compound & symmetry & case & theory & remark & result \\
\hline
adsorbate-free Ti(0001) surface & - & ordered monolayer of the amine C4H11N (R-NH2 → RNH2*, R = butyl), surface density 4.49 molecules per nm², 1 in each cell & BEEF-vdW on rev-vdW-DF2 geometries & not checked against measurements; r2SCAN+rVV10's magnetism here may be an artefact; without spin, though the layer may be magnetic & monolayer formation energy per molecule from the uncoated substrate and the vapor (negative values favorable) -1.14 eV \\
bare TiO$_{2}$(101) (anatase) & - & reaction MoO2Cl2 → MoO2Cl* + Cl* (dissociative adsorption), A = 1.16 nm² per surface cell & transition-state theory on rev-vdW-DF2//r2SCAN+rVV10 & r2SCAN+rVV10 missed its lab check on barriers; a lower path may exist & log10 k (s⁻¹) for barrier crossing from the adsorbed state, 100 °C 10.1 \\
vapor-phase conversion of GeH$_{3}$CH$_{3}$ and Al(CH$_{3}$)$_{3}$ into GeH$_{2}$(CH$_{3}$)$_{2}$ and AlH(CH$_{3}$)$_{2}$ by exchange of ligands & - & - & ωB97M-V//ωB97X-D3(BJ) & not checked against measurements & ΔH$_{r}$(T = 298 K) 14.6 kJ mol⁻¹; reaction Gibbs energy Δ$_{r}$G at 100 °C and 1 bar 11.9 kJ mol⁻¹; reaction Gibbs energy Δ$_{r}$G at 200 °C and 1 bar 10.8 kJ mol⁻¹; reaction Gibbs energy Δ$_{r}$G at 300 °C and 1 bar 9.7 kJ mol⁻¹; reaction Gibbs energy Δ$_{r}$G at 400 °C and 1 bar 8.6 kJ mol⁻¹ \\
4H-silicon carbide & - & complex of Be incorporated on the Si sublattice and Mg incorporated on the Si sublattice, 4H polytype, charge 0, spin 1, on the hexagonal site of Si and the hexagonal site of Si, about C1 symmetry, nucleus: Be with 3 C at 1.79 to 1.82 Å, part of the defect, 3.6 Å from the atom with the most spin & PBEsol on HSE06 geometries & may be spin-contaminated & ⁹Be Fermi contact parameter 0.19 MHz; dipolar hyperfine coupling constant T of ⁹Be (A∥ = a$_{iso}$ + 2T) 0.05 MHz; ⁹Be quadrupole coupling constant 1.31 MHz; ∫(ρ↑ − ρ↓) dV over the atom's Voronoi cell 0.006 electrons \\
Si2N2O & Cmc21 & Cr on Si's site, charge -2, spin 2, about C1 symmetry, nucleus: Si with 1 O at 1.65 Å and 3 N at 1.65 to 1.76 Å, 3.22 Å from the atom with the most spin & r2SCAN on HSE06 geometries & the isotropic part lacks core polarization & ²⁹Si a$_{iso}$ -7.37 MHz; axial spin-dipolar term b of the ²⁹Si A-tensor (A∥ = a$_{iso}$ + 2b) -0.53 MHz \\
nickel disilicide (NiSi$_{2}$) & Fm-3m & Ni vacancy (V$_{\mathrm{Ni}}$) diffusion, native-atom diffusion, not impurity diffusion & PBEsol on r2SCAN geometries & not checked against measurements; activation energies built on it missed their lab check & barrier to long-range 3D migration 3.22 eV \\
clean Si$_{0.5}$Ge$_{0.5}$(100) with the p(2×2) buckled-dimer reconstruction & - & one impact of a neutral 50 eV Ar atom, incident at 55° from the normal, on a line that passes 0.66 Å from Si 3.0 Å below the top and 1.91 Å from Si 1.8 Å below the top, slab at 0 K, depths below the host's highest atom, negative above it & r2SCAN molecular dynamics & one trajectory, not a mean & projectile kinetic energy at 26.1 fs 47.79 eV; projectile kinetic energy at 30.3 fs 47.83 eV; projectile kinetic energy at 48.3 fs 28.68 eV; projectile kinetic energy at 66.1 fs 22.91 eV; projectile kinetic energy at 116.9 fs 3.55 eV; projectile kinetic energy at 176.5 fs 4.04 eV \\
NH on θ-CuAl$_{2}$(101), Al/Cu termination & - & - & rev-vdW-DF2 & - & shortest N-Al distance (adsorbate N, surface Al) 1.86 Å; shortest N-Cu distance (adsorbate N, surface Cu) 2.06 Å; d(N–H) in the adsorbate 1.02 Å \\
N dangling bond + H, backed by two Si, near the interface of Si$_{3}$N$_{4}$ on polar GaN faces & - & 4.6 Å inside the a-Si$_{3}$N$_{4}$ layer, measured from interface 2 with the N-face (000-1) of GaN & HISS & one site in one model; shallow levels aren't counted; a lower structure may be missing; a form with H as a separate proton is probably lower & stable charge state across the GaN band gap 0.00 e \\
substrate-free Hf$_{0.5}$Zr$_{0.5}$O$_{2}$ film 6 cation layers thick, cut parallel to the (001) plane of the monoclinic P21/c crystal & - & Hf/Zr alternating planes, 2×1 cell, bare surfaces, 2 Dy_Hf and 1 V_O per 53 Å² cell, dopants in the subsurface cation layer of the face whose vacuum level was lower before doping & r2SCAN+rVV10 & not checked against measurements; the k-mesh can miss a band edge; 4f levels left out & ionization energy of the face with the higher pre-doping vacuum level 8.14 eV; vacuum level minus VBM at the face whose vacuum level was lower before doping 8.27 eV; EA on the side with the higher vacuum level before dopant incorporation 4.23 eV; EA of the face with the lower vacuum level before doping 4.36 eV; theoretical bandgap (counting any surface states) 3.9 eV \\
AlN(10-10) terminated by Al–NH$_{2}$ and N–H groups (one per surface Al and N, respectively) & - & reaction N-AlMeCl* + NH2 → N-AlCl(NH2)* + Me (ligand's substitution by a radical; following N-H* + AlMe2Cl → N-AlMeCl* + CH4; the grafted Al is bonded to one N and one NH2 of the surface), in-plane supercell area of 0.93 nm² & r2SCAN+rVV10 & - & change in slab dipole per cell along the outward normal from before to after the step, once any volatile product has left -0.03 e Å \\
a single Cr adatom at a close-packed step of Al(100) & - & - & GGA-PBEsol & the same calculation in r2SCAN+rVV10 missed its lab check on metal adatoms & adatom binding energy at the foot of the step, relative to the free atom (negative if bound) -3.200 eV \\
F-covered Rh(111) at a coverage of 1.3 F atoms/nm², starting from the clean surface & - & surface area of 0.75 nm² per cell & rev-vdW-DF2//r2SCAN+rVV10 & its electronic state is in doubt; r2SCAN+rVV10 missed its lab check on level shifts; r2SCAN+rVV10's magnetism here may be an artefact & WF 5.64 eV; Δφ vs. the unmodified surface 0.19 eV \\
wurtzite gallium(III) nitride & P6$_{3}$mc & complex of Be incorporated on the Ga sublattice and Mn incorporated on the Ga sublattice, charge -1, spin 2, about Cs symmetry, nucleus: Ga with 4 N at 1.95 to 1.96 Å, 3.18 Å from the atom with the most spin & r2SCAN on HSE06 geometries & - & ⁶⁹Ga quadrupole coupling constant 3.13 MHz; ∫(ρ↑ − ρ↓) dV over the atom's Voronoi cell 0.003 electrons \\
bare Pt(111) slab & - & surface Pt atom (bonded to 9 Pt, and to O of the adsorbate; 0.1 Å above the adsorbate-free surface's top heavy atom) beside intact adsorbed MoO2Cl2, at a coverage of 0.94/nm² & r2SCAN on r2SCAN+rVV10 geometries & partly dissociated, with a bond stretched by over 18% & ground-state partial charge on Pt from Bader analysis 0.16 e; q$_{Bader}$(Pt) with the core hole (hole charge included) 0.18 e \\
single Mo atom adsorbed at the B step edge (triangular microfacet) of Mg(0001) & - & - & r2SCAN+rVV10 & this method missed its lab check on metal adatoms; the adatom is metastable, as it's lower once it enters or rearranges the surface; functionals disagree on its spin & adatom binding energy at the foot of the step, relative to the free atom (negative if bound) -2.572 eV \\
MoOCl$_{4}$* → MoCl$_{4}$* + O* on Cl-precovered, Si-terminated tetragonal MoSi$_{2}$(112) (6.5 Cl/nm²) & - & in-plane cell area 1.24 nm² & optB88-vdW//rev-vdW-DF2 & the same calculation in rev-vdW-DF2 missed its lab check on clean surfaces' barriers; the surface itself rearranges; the layer rearranges into a higher form than its reference, and a lower one may exist; an adsorbed state may be short-lived; may include a further rebuilding of the surface; the barrier may be far too high, as the top wasn't joined to the reactant; no saddle, as the path falls straight to the products & energy of the highest point on the proposed path relative to the adsorbed reactant 0.61 eV \\
boron in place of an tantalum atom in amorphous TaC & - & averaged over sites & r²SCAN & a learned potential made the glass & net Bader charge of B 0.95 e; B Bader volume 6.7 Å³; magnetic moment on B 0 Bohr magnetons; minimum interatomic distance to B 1.56 Å \\
zinc-blende GaP & F-43m & S on P's site next to a vacancy of Ga, charge 0, spin 1, about C3v symmetry, nucleus: Ga with 4 P at 2.34 to 2.37 Å, 2.34 Å from the atom with the most spin, mean of 3 alike & PBEsol on HSE06 geometries & the isotropic part lacks core polarization & ⁶⁹Ga isotropic hyperfine coupling -13.4 MHz; dipolar hyperfine coupling T(⁶⁹Ga) (A∥ = A$_{iso}$ + 2T) 0.88 MHz \\
TiI4 adsorbate on gamma-TiAl(110) (Al termination) precovered with I at 6.6 nm⁻² & - & surface cell area 1.37 nm² & rev-vdW-DF2 & this method missed its lab check on clean surfaces; the surface itself rearranges; may include a further rebuilding of the surface & adsorption energy (negative values indicate binding) -0.54 eV \\
gas-phase Sn(N(CH$_{3}$)$_{2}$)4 + CH$_{3}$OH → Sn(N(CH$_{3}$)$_{2}$)3(CH$_{3}$O) + HN(CH$_{3}$)$_{2}$ & - & - & transition-state theory with Eckart tunneling on r2SCAN-D4//ωB97X-D3(BJ) & the same calculation in ωB97M-V missed its lab check on rates; overstated, as the saddle lies below the reactants & log10 of the high-pressure-limit rate constant (cm³ molecule⁻¹ s⁻¹) at 100 °C -12.1; log10 of the high-pressure-limit rate constant (cm³ molecule⁻¹ s⁻¹) at 200 °C -12.5; log10 of the high-pressure-limit rate constant (cm³ molecule⁻¹ s⁻¹) at 300 °C -12.7; log10 of the high-pressure-limit rate constant (cm³ molecule⁻¹ s⁻¹) at 400 °C -12.9 \\
non-crystalline InGaZnO$_{4}$ carrying 6.9 OH per nm² of surface & - & C atom (in C6H19N3OTa; bonded to 3 H and N; one of 6 alike) of the adsorbed product of the step O-Ta(NMe2)4* + H2O → O-Ta(NMe2)3(OH)* + HNMe2 (earlier: Ta(NMe2)5 binds at O-H and loses NMe2 as HNMe2), at a coverage of 0.86/nm² & r2SCAN ΔSCF on r2SCAN+rVV10 geometries & its lab check passed, but had no case like this; one small patch, and a learned potential made the glass; the surface is metastable, as it has a lower form; the product may have lower forms & binding energy E$_{b}$ of the carbon 1s level with respect to the vacuum level of the surface without adsorbates (calibrated to one measured line) 290.18 eV \\
amorphous 2:3:1 indium-gallium-zinc oxide & - & interstitial H (charge 0; as H on metal; nearest metals Zn at 1.8 Å, Ga at 2.2 Å, In at 2.5 Å, Ga at 3.2 Å and Ga at 3.4 Å) & HSE & not checked against measurements; a learned potential made the glass; the structure isn't a minimum in HSE06 & ½[ε(q+1/q) − ε(q/q−1)], positive if this form is never stable, counting only the hydride at -1 2.20 eV \\
perovskite BaTiO3 with 2 Bi for Ba and 2 Sc for Ti in 8 formula units & - & one quasi-random cell, stress-free, space group Cm & DD-PBE0 on r2SCAN+rVV10 geometries & not checked against measurements & theoretical bandgap 4.1 eV \\
amorphous 5:1:6 indium-gallium-zinc oxide & - & Zn atom (bonded to 4 O at 1.90 to 2.07 Å) (the lower in coupling of 2 such), defect-free quenched configuration #5 & LAK on r2SCAN geometries & such values missed their lab check; a learned potential made the glass & ⁶⁷Zn C_Q -18.1 MHz \\
interstitial H in amorphous In-Ga-Zn oxide (In:Ga:Zn = 2:1:2) & - & - & r2SCAN + transition-state theory & a learned potential made the glass; the activation energy is too high, to judge by measurements & sample-to-sample σ of the diffusion activation energy E$_{a}$(D), charge +1, temperature range 100–400 °C 0.16 eV \\
isolated Ir atom adsorbed on the basal plane of single-layer 1T-ZrS$_{2}$ & - & - & r2SCAN+rVV10 & this method missed its lab check on barriers; the search for paths was incomplete & ΔE$_{hop}$, easy direction 0.528 eV \\
aminated monoclinic HfO$_{2}$(001) with surface densities of 3.8 bridging NH$_{2}$/nm² and 3.8 bridging OH/nm² & - & band of the antisymmetric Hf-O stretch of OH bonded to two Hf (mixed with the antisymmetric Hf-N stretch of NH bonded to three Hf; one mode per cell) at the reacting site after the step N-H* + HfCl4 → N-HfCl3* + HCl, in-plane cell area of 1.1 nm² & GGA-PBEsol & the product may have lower forms & d$_{avg}$ of the bonds involved in the stretching mode 2.070 Å \\
(CH3)2NNH2* → CH3N(CH2)NH2* + H* on acac-precovered Ru(0001) (2.5 acac/nm²) & - & 1.59 nm² cell, acac: acetylacetonate & harmonic transition-state theory on rev-vdW-DF2 & this method missed its lab check on clean surfaces' barriers; may be too fast, as any rise to the separated fragments isn't counted & log₁₀ of the forward rate constant k$_{f}$ (s⁻¹) at 200 °C 9.8; log₁₀ of the forward rate constant k$_{f}$ (s⁻¹) at 300 °C 10.4; log₁₀ of the forward rate constant k$_{f}$ (s⁻¹) at 400 °C 10.7 \\
cubic boron phosphide & - & interstitial C atom, neutral, defect concentration 1 × 10²⁰ cm⁻³ & HSE06 (partly with r2SCAN force constants) + T-matrix and Boltzmann transport & the same calculation in r2SCAN missed its lab check; from a small supercell, whose images affect the defect strongly & 300 K lattice thermal conductivity with phonon MFPs boundary-limited to 20 nm 26.2 W m⁻¹ K⁻¹; 300 K lattice thermal conductivity with phonon MFPs boundary-limited to 100 nm 54.4 W m⁻¹ K⁻¹; 300 K lattice thermal conductivity with phonon MFPs boundary-limited to 1000 nm 83.0 W m⁻¹ K⁻¹ \\
amorphous gallium zinc oxide with an atomic Ga:Zn ratio of 5:1 & - & O atom (bonded to 3 Ga; 3.73 Å from the defect) at interstitial H (charge -1; as a hydroxyl; nearest metals Ga at 2.3 Å, Ga at 2.5 Å, Ga at 2.6 Å, Zn at 2.7 Å and Ga at 2.9 Å) & r²SCAN & such values missed their lab check; a learned potential made the glass; metals trap two of the electrons & ¹⁷O C_Q 5.52 MHz; electric field gradient asymmetry parameter 0.38 \\
Ta$_{3}$B$_{4}$ & Immm & - & GGA-PBEsol & not checked against measurements & Sharvin conductance per unit area through the (111) plane 0.735 ×10¹⁵ S/m²; average Sharvin conductance per unit area over all plane orientations 0.723 ×10¹⁵ S/m² \\